Computed values

Compound  Case  Theory  Distance from the Ti centre to the nearest ligand O atom [Å]  Longest Ti–O distance from the central atom to a ligand [Å]  Ti–S distance [Å]  Smallest O–Ti–O bond angle [degrees]  ∠(O–Ti–O)_max [degrees]  min ∠O-Ti-S [degrees]
gaseous Ti(OMe)4(SMe2)⁻  doublet, anion of: (dimethyl sulfide)tetramethoxotitanium  ωB97X-D3(BJ)  1.926  1.954  2.733  97  127  81